vdW-DF2 predicts that Al3 Cu1 Ir1 Ni1 (P4mm, #99) has a volume of 13.8 Å³/atom.
HSE06 gives Na3 Se4 Ta1 (I-42m, #121) a formation energy of -1.08 eV/atom.
rVV10 predicts that W3SSe5 (P3m1) has a bulk modulus of 48 GPa.
r²SCAN gives In4 Ni1 Pd2 (R-3m, #166) (remark: doubtful: two programs disagree under PBEsol) a density of 8.576 g/cm³.